First-principles data

| Compound | Space group | Case | Theory | Result |
|---|---|---|---|---|
| NiTi₃Ge₂Si₂ | Pm, monoclinic | - | r²SCAN | density of states within about 0.4 eV of the Fermi energy 0.556 states/eV per atom |
| In₂Ir₂Sr | P4/nmm, tetragonal | (100)-oriented surface, 4.5 Å film | r²SCAN | average nearest-neighbor distance ⟨d_NN⟩ 2.691 angstrom; film thickness (nucleus to nucleus) 3.514 angstrom; shortest interatomic contact 2.438 angstrom |
| Ca₃N₂ (calcium nitride) | P-3m1, trigonal | (10-11)-oriented surface, 17.8 Å film | GGA-PBEsol | ionization energy 2.43 eV |
| ZnPt₃Ca₂Si₄ | P-4m2, tetragonal | - | r²SCAN+SOC | density of states within about 0.4 eV of the Fermi energy 0.361 states/eV per atom |
| Ni₂PdSc | P4/mmm, tetragonal | - | r²SCAN | density of states within about 0.4 eV of the Fermi energy 0.617 states/eV per atom; largest local magnetic moment (spin contribution) 0.373 μ_B |
| Cd3Hg2S2Se3 | R3m | Zn substituting for Cd (site 1 of 3), 11.1% Zn | HSE | unit-cell parameter a 4.261 angstrom; length of lattice vector c 52.14 angstrom; average nearest-neighbor distance at the 4-coordinate dopant site 2.486 angstrom; lattice volume change on a per-atom basis -1.507 % |
| Ru₄VGe₃ | I4/mmm, tetragonal | (100)-oriented surface, 8.4 Å film | HSE | calculated bandgap energy 0.00 eV |
| Y5PdCu4 | P4/mmm | - | r²SCAN | unit-cell parameter a 3.487 angstrom; length of lattice vector c 17.18 angstrom |